{"compound": "triclinic C7H8O2S", "space_group": "P-1, triclinic", "method": "r²SCAN+rVV10", "44 component of the elastic stiffness tensor in Voigt notation [GPa]": 12.2, "55 component of the elastic stiffness tensor in Voigt notation [GPa]": 12.6, "66 component of the elastic stiffness tensor in Voigt notation [GPa]": 8.0, "14 component of the elastic stiffness tensor in Voigt notation [GPa]": 3.3, "15 component of the elastic stiffness tensor in Voigt notation [GPa]": -4.3, "16 component of the elastic stiffness tensor in Voigt notation [GPa]": -1.2}
{"compound": "tetragonal U2RuC2", "space_group": "I4/mmm, tetragonal", "method": "r2SCAN", "occupation n_6d per U atom": 2.7, "occupation n_5f per U atom": 2.6, "U 5f-band center vs. E_F (occupied states) [eV]": -1.28, "occupation n_4d per Ru atom": 7.1, "Ru 4d-band center vs. E_F (occupied states) [eV]": -2.41, "occupation n_2p per C atom": 2.8}